DFT results

Compound & System & Theory & Bond distance R(C–H) [Å] & Bond distance R(C–O) [Å] & Perpendicular height above the outermost heavy atom of the adsorbate-free substrate [Å] \\
\hline
hydroxylated monoclinic HfO2(001), with 7.6 bridging OH per nm² & C atom (bonded to 3 H and O) of intact adsorbed MeOH, coverage 0.95 per nm² & r2SCAN+rVV10 & 1.09 & 1.44 & 2.1 \\